Computed values

CHGNet 0.3.0 (machine-learned potential) predicts that epsilon-Ag3Sn (+1.6% (010) biaxial strain) has a strain energy E_s of 1.839 meV/atom and a mean in-plane stress σ_∥ (positive = tensile) of 0.971 GPa.

PBE+D3(BJ) gives BiSbS2 (P3m1) (+2.4% (0001) biaxial strain) a strain energy E_s of 8.035 meV/atom and a mean in-plane stress σ_∥ (positive = tensile) of 2.069 GPa.

AM05 predicts that cubic SrTiO3 (Pm-3m) (-0.5% uniaxial strain along [001]) has a strain energy E_s of 0.276 meV/atom and an applied uniaxial stress (σ > 0 for tension) of -1.515 GPa.

PET-OMat-S (machine-learned potential) gives Si4Ge3Sn (Pm) (+2% (001) biaxial strain) a strain energy E_s of 8.412 meV/atom and a mean in-plane stress σ_∥ (positive = tensile) of 2.806 GPa.

SevenNet-0 (machine-learned potential) predicts that Ag5CuSn2 (Pm) (uniaxially strained by -3% along [100]) has a strain energy E_s of 1.803 meV/atom and an applied uniaxial stress (σ > 0 for tension) of -1.084 GPa.

MACE-MPA-0 (machine-learned potential) gives Mg2ZrO4 (Imma) (uniaxial strain ∥ [010]: +3%, transverse dimensions constant) a strain energy E_s of 8.985 meV/atom and an applied uniaxial stress (σ > 0 for tension) of 7.597 GPa.

PET-OMAD-S (machine-learned potential) gives GaAlO3 (Cm) (-4.5% (001) biaxial strain) a strain energy E_s of 39.16 meV/atom and a mean in-plane stress σ_∥ (positive = tensile) of -12.13 GPa.

PET-OMat-S (machine-learned potential) gives molybdenum mononitride (P63/mmc) (+3% (0001) biaxial strain) a strain energy E_s of 36.10 meV/atom and a mean in-plane stress σ_∥ (positive = tensile) of 17.98 GPa.

GGA-PBE gives a 2D slab of HfSSe (+0.8% uniaxial strain along the shortest lattice vector) a strain energy E_s of 0.594 meV/atom and a 2D uniaxial stress σ (positive in tension) of 0.607 N/m.

GGA-PBE gives SnGe2Te3 (Cm) (-3% (100) biaxial strain) (remark: doubtful) a strain energy E_s of 17.50 meV/atom.

PET-OMat-S+D3(BJ) (machine-learned potential) gives HfPtSi (Pnma) (+1.5% biaxial strain in the (001) plane, other dimensions held) a strain energy E_s of 9.928 meV/atom and a mean in-plane stress σ_∥ (positive = tensile) of 6.477 GPa.

GGA-PBEsol predicts that GeSc2SeTe3 (Imm2) (uniaxially strained by +1.5% along [001]) has a strain energy E_s of 1.535 meV/atom and an applied uniaxial stress (σ > 0 for tension) of 1.224 GPa.

PET-OMat-S (machine-learned potential) predicts that Pt3Ni3GeSi2 (I-4m2) (+0.75% (001) biaxial strain) has a strain energy E_s of 0.820 meV/atom and a mean in-plane stress σ_∥ (positive = tensile) of 1.159 GPa.

PET-OMAD-S (machine-learned potential) gives chalcopyrite copper gallium selenide (+0.8% (001) biaxial strain) a strain energy E_s of 0.632 meV/atom and a mean in-plane stress σ_∥ (positive = tensile) of 0.590 GPa.

rigid-ion Morse (force field) predicts that Ba2SrTi3O9 (Amm2) (+2.4% (001) biaxial strain, out-of-plane dimension fixed) (remark: doubtful) has a strain energy E_s of 16.92 meV/atom and a mean in-plane stress σ_∥ (positive = tensile) of 8.480 GPa.

rev-vdW-DF2 gives Pb4SSe2Te (Pmm2) (-4.5% (001) biaxial strain) a strain energy E_s of 40.97 meV/atom and a mean in-plane stress σ_∥ (positive = tensile) of -3.906 GPa.

r²SCAN gives Mg2In2O5 (P63/mmc) (-2% (11-20) biaxial strain) a strain energy E_s of 6.012 meV/atom and a mean in-plane stress σ_∥ (positive = tensile) of -3.431 GPa.

GGA-PBE predicts that V2SiN2S2 (P-6m2) (-2.4% (0001) biaxial strain, out-of-plane dimension fixed) has a strain energy E_s of 23.27 meV/atom and a mean in-plane stress σ_∥ (positive = tensile) of -13.90 GPa.

EAM (force field) gives B2 MgAg (+3% (001) biaxial strain, out-of-plane dimension fixed) a strain energy E_s of 15.02 meV/atom and a mean in-plane stress σ_∥ (positive = tensile) of 3.759 GPa.

GGA-PBEsol predicts that InAl2N3 (Cc) (-2.25% (001) biaxial strain, out-of-plane dimension fixed) has a strain energy E_s of 17.92 meV/atom and a mean in-plane stress σ_∥ (positive = tensile) of -10.99 GPa.

PET-OMat-S (machine-learned potential) predicts that AlBAsSb (R3m) (-0.75% (0001) biaxial strain) (remark: doubtful: it relaxed to a cell whose proportions differ from the given one's by over 8%) has a strain energy E_s of 0.645 meV/atom and a mean in-plane stress σ_∥ (positive = tensile) of -0.442 GPa.

SevenNet-l3i5 (machine-learned potential) gives Zn3TeO6 (R3) (-1.2% biaxial strain in the (0001) plane) a strain energy E_s of 3.126 meV/atom and a mean in-plane stress σ_∥ (positive = tensile) of -3.743 GPa.

GGA-PBEsol predicts that HfGeSi2O8 (I-4m2) (-1% (001) biaxial strain) (remark: doubtful) has a strain energy E_s of 2.480 meV/atom.

GGA-PBEsol predicts that MgCd2S2Se (P3m1) (-0.8% (11-20) biaxial strain) has a strain energy E_s of 0.974 meV/atom and a mean in-plane stress σ_∥ (positive = tensile) of -0.663 GPa.

r²SCAN gives GeSiN2O (P21) (+1.5% (100) biaxial strain, out-of-plane dimension fixed) a strain energy E_s of 4.914 meV/atom and a mean in-plane stress σ_∥ (positive = tensile) of 4.126 GPa.

revPBE predicts that Cd4HgTe5 (R3m) (-1.6% (0001) biaxial strain) has a strain energy E_s of 3.564 meV/atom and a mean in-plane stress σ_∥ (positive = tensile) of -0.924 GPa.

PET-OMAD-S (machine-learned potential) gives ZrSi2O6 (C2) (uniaxially strained by +1% along [100]) a strain energy E_s of 0.264 meV/atom and an applied uniaxial stress (σ > 0 for tension) of 0.563 GPa.

non-SCC DFTB (tight binding) predicts that beta-silicon nitride (P63/m) (uniaxially strained by +0.75% along [0001]) has a strain energy E_s of 0.979 meV/atom and an applied uniaxial stress (σ > 0 for tension) of 3.945 GPa.

PET-MAD-S 1.6 (machine-learned potential) gives copper monosulfide (P42/mmc) (+3% (001) biaxial strain, out-of-plane dimension fixed) a strain energy E_s of 14.38 meV/atom and a mean in-plane stress σ_∥ (positive = tensile) of 4.078 GPa.

WC gives PbSn4S5 (I4/mmm) (+1.6% (001) biaxial strain, out-of-plane dimension fixed) a strain energy E_s of 6.372 meV/atom and a mean in-plane stress σ_∥ (positive = tensile) of 2.464 GPa.

GFN1-xTB (tight binding) predicts that Co3PtSi4 (R3) (shear strain of +1.2% between the [0001] and [1-100] directions) has a strain energy E_s of 0.338 meV/atom and a stress in shear of 0.695 GPa.

WC predicts that HgGeO3 (R32) (-2% (0001) biaxial strain) has a strain energy E_s of 11.37 meV/atom and a mean in-plane stress σ_∥ (positive = tensile) of -7.786 GPa.